{"compound": "SiO2 (amorphous, surface OH: 4.1 nm⁻²)", "system": "band of the bend of OH bonded to Si (one mode per cell) at the reacting site after the step O-H* + O-Hf(NEtMe)3* → (O)2Hf(NEtMe)2* + HNEtMe (earlier: Hf(NEtMe)4 binds at O-H and loses NEtMe as HNEtMe), simulation cell of 1.5 nm²", "method": "rev-vdW-DF2", "remark": "such values missed their lab check in r2SCAN+rVV10; one small patch, and a learned potential made the glass; the product may have lower forms", "ω_harm [cm-1]": 922}
{"compound": "amorphous Ga2O3", "system": "Ga atom (neighbours O at 1.89, 1.94, 1.99 and 2.04 Å; nearest metal Ga at 2.94 Å; 2.64 Å from the defect) with the most spin in its sphere at an O vacancy holding one H (charge 0; as H on metal; the missing O was bonded to 3 Ga; nearest metals Ga at 1.8 Å, Ga at 2.0 Å, Ga at 2.6 Å, Ga at 2.7 Å and Ga at 3.0 Å)", "method": "LAK on r2SCAN geometries", "remark": "not checked against measurements; a learned potential made the glass; it may ionize in a larger cell; the isotropic part lacks core polarization; this form is never the stable one in HSE06", "⁶⁹Ga isotropic hyperfine coupling constant [MHz]": 2844, "⁶⁹Ga principal hyperfine coupling (smallest in magnitude) [MHz]": 2792, "intermediate-magnitude ⁶⁹Ga A-tensor principal component [MHz]": 2796, "gallium-69 principal hyperfine parameter A of largest magnitude [MHz]": 2943}